When Be4KAs3 in P4/mmm, No. 123 is calculated with PET-OMAD-S (machine-learned potential), the bulk modulus B is 48 GPa.

We ran r²SCAN on Ti2MoWPt2Al10 in Fmm2 (at 5 GPa) and found that its cell parameter a is 7.299 Å, its unit cell dimension b is 7.597 Å, its lattice parameter c is 16.89 Å, its ρ_calc is 7.345 g/cm³, its mean NN distance is 2.637 Å and its average of the 12 shortest interatomic distances from the Ti site is 2.755 Å.

We ran MACE-MPA-0 (machine-learned potential) on BaPtTeO6 in P312 and found that its VRH shear modulus G is 38.63 GPa, its Young's modulus (Voigt–Reuss–Hill average) is 101.2 GPa, its elastic tensor component C11 is 171.0 GPa, its elastic tensor component C12 is 79.51 GPa, its elastic tensor component C13 is 51.07 GPa and its elastic tensor component C33 is 118.0 GPa.

We ran r²SCAN on Zn3Li4 in P6/mmm, No. 191 and found that its ρ_calc is 3.389 g/cm³, its mean NN distance is 2.581 Å, its cell parameter a is 5.076 Å, its lattice parameter c is 4.918 Å and its minimum Zn–neighbor distance d_min is 2.538 Å.